First-principles data

When orthorhombic Sr4Pd4SbAs3 [Imm2, #44] is calculated with optB88-vdW, the SrPdSb–SrPdAs mixing energy (P63/mmc endmembers as reference) is 7.020 meV per atom.
We ran r2SCAN+rVV10 on Sr4Pd4Sb3As [Imm2] and found that its SrPdSb–SrPdAs mixing energy (P63/mmc endmembers as reference) is 8.465 meV per atom.
When monoclinic Sr2Pd2SbAs [C2/m, #12] is calculated with vdW-DF2, the SrPdSb–SrPdAs mixing energy (P63/mmc endmembers as reference) is 5.271 meV per atom.